Calculated properties

InGaAl2P4 (P-4m2), 2 + 2 superlattice | HSE06@PBE | calculated band gap 2.28 eV